rVV10 run on ZnPbTe₂ (space group R3m) finished: hole mass (harmonic mean over directions) = 0.357 m_e